DFT results

Within ωB97M-V//ωB97X-D3(BJ), the gas-phase dissociation Si(SiH3)F → Si(SiH3) + F (remark: not checked against measurements) is found to have a bond dissociation energy at 0 K of 6.04 eV.

Within rev-vdW-DF2//PBE0-D3(BJ), the gas-phase reaction Rh(EtCp)(cod) → Rh(cod) + EtCp (cod: 1,5-cyclooctadiene) (remark: not checked against measurements) is found to have a reaction enthalpy at 298 K of 379.1 kJ/mol.